First-principles data

RPBE+SOC predicts that CuAl3 (P4/mmm) has a calculated energy band gap of 0.00 eV.
HSE06@PBE gives a sheet of SnSiO3 a calculated energy band gap of 4.70 eV.
DFT-PBEsol gives InLi3 (I4/mmm, No. 139) (under 6 GPa) a calculated energy band gap of 0.00 eV.
Measurements on SiC (6H, P63mc) find a band gap of 2.9 eV (300 K, indirect). GFN1-xTB (tight binding) predicts that SiC (P63/mmc) has a calculated energy band gap of 1.67 eV.